Calculations on ScZrBi in I4/mmm ((110)-plane biaxial strain: -3%) with LDA (VWN) yield a DOS within ~0.2 eV of EF of 1.066 states/eV per atom.
Calculations on W3Al in P4/mmm with HSE06 hybrid DFT yield a DOS within ~0.2 eV of EF of 0.473 states/eV per atom.
With HSE06 hybrid DFT, we obtain for Au4Cu3 in Immm a DOS within ~0.2 eV of EF of 0.198 states/eV per atom.
With SCAN+rVV10, we obtain for NbRu2Cu in P4/mmm a DOS within ~0.2 eV of EF of 0.849 states/eV per atom and a ⟨vF⟩ of 3.683 10⁵ m/s.
With DFT-LDA, we obtain for FePdS2 in P-6m2 (-2% [0001] uniaxial strain) a DOS within ~0.2 eV of EF of 0.794 states/eV per atom, a ⟨vF⟩ of 3.036 10⁵ m/s, a largest atomic spin magnetic moment of 0.000 μ_B and a spin polarization near the Fermi level of -14.52 %.
With r2SCAN meta-GGA, we obtain for Au ((111)-plane biaxial strain: +1.5%) a DOS within ~0.2 eV of EF of 0.271 states/eV per atom, a ⟨vF⟩ of 14.25 10⁵ m/s and a mean in-plane stress σ∥ (positive = tensile) of 1.145 GPa.
With DFT (PBEsol), we obtain for TaAlCo4Mo2 in P-4m2 (remark: doubtful: the average over energy may be far from the value at the Fermi level itself, and can even change the other way) a DOS within ~0.2 eV of EF of 0.490 states/eV per atom.
Calculations on epsilon1-Cu3Ge in Pmmn (-1% uniaxial strain along [100]) with SOGGA11 yield a DOS within ~0.2 eV of EF of 0.282 states/eV per atom.
With HSE06 hybrid DFT, we obtain for Y3Ir2AgIn3 in P-62m a DOS within ~0.2 eV of EF of 0.477 states/eV per atom.
Calculations on TiOBr in Pmmn with DFT-LDA yield a DOS within ~0.2 eV of EF of 0.557 states/eV per atom.
Calculations on La2Co in R-3m (on the lattice of La2Rh) with DFT (PBEsol) yield a DOS within ~0.2 eV of EF of 1.059 states/eV per atom and a ⟨vF⟩ of 3.490 10⁵ m/s.
Calculations on BaSrRhSi in R3m with LAK yield a DOS within ~0.2 eV of EF of 0.886 states/eV per atom.
Calculations on Nb5Cr in P4/mmm with DFT-LDA yield a DOS within ~0.2 eV of EF of 1.329 states/eV per atom.
With HSE06 hybrid DFT, we obtain for Rb2Al2PbSn in P4mm (+6.75% shear deformation between [110] and [001]) (remark: doubtful) a DOS within ~0.2 eV of EF of 0.112 states/eV per atom.
Calculations on La4ZrN5 in I4/m with r²SCAN+SOC yield a DOS within ~0.2 eV of EF of 0.195 states/eV per atom.
With MS2, we obtain for Nb2NiPt in P2/m ((001)-plane biaxial strain: +1.5%) a DOS within ~0.2 eV of EF of 0.965 states/eV per atom.
With HISS, we obtain for CoPtNi2Si4 in I4mm ((001)-plane biaxial strain: -1.2%) a DOS within ~0.2 eV of EF of 0.170 states/eV per atom, a strain energy per atom of 3.824 meV/atom and a mean in-plane stress σ∥ (positive = tensile) of -4.433 GPa.
With DFT (PBEsol), we obtain for Sr3Ag4Si2 in C2/m (on the lattice of Sr3Zn4Si2) a DOS within ~0.2 eV of EF of 0.440 states/eV per atom.
Calculations on Al2SbBi in R-3m with SOGGA yield a DOS within ~0.2 eV of EF of 0.509 states/eV per atom and a ⟨vF⟩ of 8.392 10⁵ m/s.
Calculations on Sc4AgNi2Cd in R-3m (in the Sc4AgNi2Zn lattice) with BLYP yield a DOS within ~0.2 eV of EF of 0.759 states/eV per atom.
Calculations on ZrTe2 in P63mc with DFT-LDA yield a DOS within ~0.2 eV of EF of 0.342 states/eV per atom.
Calculations on NbW2Ge2Si4 in Fmm2 with DFT (PBEsol) yield a DOS within ~0.2 eV of EF of 0.284 states/eV per atom.
With vdW-DF2, we obtain for Hf3Ni4Zn2 in C2/m a DOS within ~0.2 eV of EF of 0.670 states/eV per atom.
With DFT (PBEsol), we obtain for SrCaCo4C4 in I422 (in the SrCaCo4N4 lattice) a DOS within ~0.2 eV of EF of 0.514 states/eV per atom.